Simulation summary

With RPBE, we obtain for WC-type NbN (P-6m2) (on the lattice of WN) a density of states within about 0.2 eV of the Fermi level of 0.092 states/eV per atom. With GGA-PBEsol, we obtain for Sr2RuPbO6 (No. 123) a density of states within about 0.2 eV of the Fermi level of 0.304 states/eV per atom, a spin polarisation near the Fermi level of -73.50 % and a largest spin moment on one atom of 1.661 μB. Calculations on HfTaVTe6 (P3m1) with DFT-LDA yield a density of states within about 0.2 eV of the Fermi level of 0.638 states/eV per atom, a spin polarisation near the Fermi level of 6.59 % and a largest spin moment on one atom of 0.780 μB. Calculations on Sr2RuTaO6 (P4/mmm) (-0.8% biaxial strain in the (001) plane) with GGA-PBEsol yield a density of states within about 0.2 eV of the Fermi level of 0.292 states/eV per atom, a spin polarisation near the Fermi level of -17.29 %, a largest spin moment on one atom of 0.712 μB, an energy relative to the unstrained cell of 2.589 meV/atom and a mean in-plane stress, positive in tension of -3.901 GPa. With GGA-PBE, we obtain for RuWO5 (No. 107) (at 6 GPa) a density of states within about 0.2 eV of the Fermi level of 0.555 states/eV per atom, a spin polarisation near the Fermi level of -17.18 % and a largest spin moment on one atom of 0.514 μB. Calculations on SrCuOSe (Cmcm) with GGA-PBEsol yield a density of states within about 0.2 eV of the Fermi level of 0.280 states/eV per atom, a shear modulus (Hill average) of 21.56 GPa and a Young's modulus (Hill average) of 56.71 GPa. With GGA-PBEsol, we obtain for MnFePd3Ni3 (No. 38) a density of states within about 0.2 eV of the Fermi level of 0.706 states/eV per atom, a spin polarisation near the Fermi level of -50.30 % and a largest spin moment on one atom of 3.773 μB. With rSCAN, we obtain for Ge (germanium) (No. 148) (at 8 GPa) a density of states within about 0.2 eV of the Fermi level of 0.066 states/eV per atom and an enthalpy relative to the diamond structure of 81.42 meV/atom. Calculations on infinite-layer CaFeO2 (No. 123) with revPBE yield a density of states within about 0.2 eV of the Fermi level of 0.449 states/eV per atom, a mean Fermi velocity of 3.731 10⁵ m/s, a spin polarisation near the Fermi level of -58.11 % and a largest spin moment on one atom of 2.514 μB. With r2SCAN meta-GGA, we obtain for TiTaNb2Ru4 (No. 38) (at 6 GPa) a density of states within about 0.2 eV of the Fermi level of 0.863 states/eV per atom. With r2SCAN meta-GGA, we obtain for BaNi2As2 (No. 12) (+1.6% biaxial strain in the (001) plane, other dimensions held) a density of states within about 0.2 eV of the Fermi level of 0.652 states/eV per atom. Calculations on TiPS3 (No. 148) (on the lattice of TiPSe3) with r2SCAN meta-GGA yield a density of states within about 0.2 eV of the Fermi level of 0.377 states/eV per atom, a spin polarisation near the Fermi level of -8.06 % and a largest spin moment on one atom of 0.987 μB.